Calculated properties

compound, symmetry, method, softest optical mode frequency at q = 0 (negative if unstable) [cm⁻¹]
Zr₆PdSn, No. 143, PET-OMAD-S (machine-learned potential), 57.94
Zr3TaPt4Pd8, I4/mmm, EAM (force field), 32.05
KIrS₂, No. 164, HISS, 102.0
BaHSeBr, No. 186, SevenNet-l3i5 (machine-learned potential), 23.97